First-principles data

[rev-vdW-DF2] molybdenum tetraiodide (space group Cmc2_1, no. 36) (remark: open d shells are described poorly without a U): shortest I-Mo interatomic distance = 2.684 angstrom, minimum Mo-Mo distance = 2.997 angstrom